Computed values

crystal, case, method, remark, result
TiO2 (rutile), "(100) film strained 50% of the way to the lattice of SnO2, space group Pnn2, the ideal rutile cell's axes, single domain at 0 K and fixed strain", DFT (PBEsol), "the same calculation in r2SCAN+rVV10 missed its lab check; the cell is polar, so this may be a frozen ferroelectric's response; undoped rutile TiO2 comes out much too soft", mean static permittivity 82.3; static permittivity normal to the film 81.8; static permittivity along a 81.8; static permittivity along b 109; static permittivity along c 56.4
perovskite BaTiO3 with 5 Ca for Ba in 8 formula units, "one quasi-random cell, stress-free, space group Pmm2, pseudocubic axes a ≤ b ≤ c, single domain at 0 K and fixed strain", DFT (PBEsol), "the same calculation in r2SCAN+rVV10 missed its lab check; the perovskite cell's tilts and polarity may come from its cation order; the cell is polar, so this may be a frozen ferroelectric's response", mean static permittivity 118; static permittivity along a 171; static permittivity along b 152; static permittivity along c 29.5
polar orthorhombic (Pca21) HfO2 with Ni on 3.12% of the cation sites and compensating vacancies on 1.56% of the O sites, "stress-free, one quasi-random Hf31NiO63 cell", DFT-LDA, -, mean static permittivity (at fixed strain) 20.7; static permittivity along the long axis a (at fixed strain) 18.8; static permittivity along b (at fixed strain) 22.6; static permittivity along the polar axis c (at fixed strain) 20.8
"TiO2:Y,F (rutile, 1 Y_Ti + 1 F_O in 16 f.u.)", "lowest arrangement found, stress-free, space group Cm, the ideal rutile cell's axes a ≤ b, single domain at 0 K and fixed strain", r2SCAN+rVV10 with PBEsol's Born charges and ε∞, "this method missed its lab check; the rutile cell can't hold a distortion that may lower it; a very soft mode makes the permittivity uncertain along one axis; functionals disagree on how polar it is; the cell is polar, so this may be a frozen ferroelectric's response; undoped rutile TiO2 comes out much too soft", mean static permittivity 560; static permittivity along a 340; static permittivity along b 340; static permittivity along c 1010
tetragonal (P42/nmc) ZrO2 with Dy on 12.5% of the cation sites and compensating vacancies on 3.12% of the O sites, "stress-free, one quasi-random Zr28Dy4O62 cell", DFT-LDA, the same calculation in r2SCAN+rVV10 missed its lab check, mean static permittivity (at fixed strain) 32.9; lowest principal static permittivity (at fixed strain) 27.0; middle principal static permittivity (at fixed strain) 34.8; highest principal static permittivity (at fixed strain) 36.8
polar orthorhombic Pca2_1 phase of ZrO2 with 12.5% of its cations replaced by Y plane by plane in adjacent planes normal to its a axis and 3.12% of its O sites vacant for charge compensation, "stress-free, Zr28Y4O62 cell", r2SCAN+rVV10, the polar phase is strongly distorted, mean static permittivity (at fixed strain) 29.8; mean optical permittivity 4.88; static permittivity along the long axis a (at fixed strain) 22.6; static permittivity along b (at fixed strain) 31.9; static permittivity along the polar axis c (at fixed strain) 34.8
polar orthorhombic (Pca21) HfO2, (011) film at -3% biaxial strain, r2SCAN meta-GGA, not checked against measurements, mean static permittivity (at fixed strain) 20.3; static permittivity normal to the film (at fixed strain) 22.4; mean optical permittivity 4.73; static permittivity along the long axis a (at fixed strain) 17.4; static permittivity along b (at fixed strain) 22.5; static permittivity along the polar axis c (at fixed strain) 21.1
polar orthorhombic (Pca21) Hf0.5Zr0.5O2 with N on 3.12% of the anion sites and compensating vacancies on 1.56% of the O sites, "(001) film at +2% biaxial strain, one quasi-random Hf16Zr16O61N2 cell", DFT-LDA, not checked against measurements, mean static permittivity (at fixed strain) 24.6; static permittivity normal to the film (at fixed strain) 24.8; mean optical permittivity 5.42; static permittivity along the long axis a (at fixed strain) 21.8; static permittivity along b (at fixed strain) 27.2; static permittivity along the polar axis c (at fixed strain) 24.8